Calculated properties

Crystal	Symmetry	System	Method	Remark	Result
Ba2CuO2Br	R-3m	holes	r2SCAN + spin-orbit coupling	The holes are so heavy that they may hop rather than move in bands, which the calculation assumes	maximum PF/τ at 300 K 11 ×10¹⁰ W/(m K² s); maximum PF/τ at 600 K 13 ×10¹⁰ W/(m K² s); maximum PF/τ at 900 K 12 ×10¹⁰ W/(m K² s)
SrMn4O8	C2/m	at 300 K	r2SCAN+U	-	ω at 50% κ_ph accumulation 121 1/cm; ω at 90% κ_ph accumulation 324 1/cm
SrV₆O₁₁	Cmcm, #63	-	r2SCAN+U	In frozen waves, with the same functional and other k-points, the mode nearest to the one at 644i cm⁻¹ lies at 509i, so that frequency is doubtful; In frozen waves, with the same functional and other k-points, the mode nearest to the one at 613i cm⁻¹ lies at 509i, so that frequency is doubtful; In frozen waves, with the same functional and other k-points, the mode nearest to the one at 311i cm⁻¹ lies at 245i, so that frequency is doubtful; In frozen waves, with the same functional and other k-points, the mode nearest to the one at 309i cm⁻¹ lies at 245i, so that frequency is doubtful	per cent change in a-axis length for a unit-cell volume change of 1 per cent 0.27; Δb/b (%) per 1% ΔV/V 0.33; linear strain along c (%) per 1% increase in volume 0.40
Zr₂Ru₃Sb₂	R3m, #160	600 K	r²SCAN	-	median mean free path Λ of thermal energy carriers 16 nm; median v_g of heat-carrying phonons 2.7 km s⁻¹; median relaxation time of heat-carrying phonons 6.0 ps
Mg(AsF₆)₂	P1̄, #2	positive charge carriers (holes)	r2SCAN + spin-orbit coupling	The holes are so heavy that they may hop rather than move in bands, which the calculation assumes	thermoelectric power at 600 K and a carrier density of 1e+18 cm⁻³ 920 μV K⁻¹; thermoelectric power at 600 K and a carrier density of 1e+19 cm⁻³ 721 μV K⁻¹; thermoelectric power at 600 K and a carrier density of 1e+20 cm⁻³ 523 μV K⁻¹; thermoelectric power at 600 K and a carrier density of 1e+21 cm⁻³ 325 μV K⁻¹
Sr₃In₂As₄	C2/c, #15	300 K	r2SCAN+rVV10	-	third-order anharmonic force in classically sampled thermal configurations as a percent of the harmonic force 19; percentage share of four-phonon interactions in the scattering of heat-conducting phonons 17; coherence contribution to lattice thermal conductivity in percent 19
BiMnSnO₆	Pc, #7	-	r2SCAN+U	has imaginary modes; may be too low, without LO-TO splitting	largest phonon frequency in the Brillouin zone 713 1/cm
Mg3AsN	P4/mbm	holes	r2SCAN + spin-orbit coupling	-	maximum PF/τ at 300 K 5.4 ×10¹⁰ W/(m K² s); maximum PF/τ at 600 K 21 ×10¹⁰ W/(m K² s); maximum PF/τ at 900 K 48 ×10¹⁰ W/(m K² s)
BaSrF₄	I4₁/amd, #141	-	r²SCAN	-	one-dimensional r.m.s. amplitude of vibration of barium atoms at 0 K 0.036 Å; one-dimensional r.m.s. amplitude of vibration of strontium atoms at 0 K 0.040 Å; one-dimensional r.m.s. amplitude of vibration of fluorine atoms at 0 K 0.065 Å
YAl₃N₄	Cm, #8	-	r²SCAN	-	binding energy E_b of the Frohlich hole polaron 240 meV; electron polaron binding energy (Fröhlich model) 62 meV
TaO2I	Cmcm	-	r2SCAN+rVV10	-	one-dimensional r.m.s. amplitude of vibration of tantalum atoms at 0 K 0.028 Å; one-dimensional r.m.s. amplitude of vibration of oxygen atoms at 0 K 0.057 Å; one-dimensional r.m.s. amplitude of vibration of iodine atoms at 0 K 0.040 Å
Cu₂MgSnSe₄	P4̄2m, #111	n-type carriers	HSE06 + spin-orbit coupling	-	maximum PF/τ at 300 K with a Seebeck coefficient of at least 100 μV/K in magnitude 1.8 ×10¹⁰ W/(m K² s); maximum PF/τ at 600 K with a Seebeck coefficient of at least 100 μV/K in magnitude 7.0 ×10¹⁰ W/(m K² s)